Simulation summary

We ran r2SCAN+rVV10 on a-Zr–Ta–O (29.1 at.% Zr, 3.6 at.% Ta and 67.3 at.% O) (remark: a learned potential made the glass) and found that its electronic dielectric constant is 4.72 and its static dielectric constant is 25.1.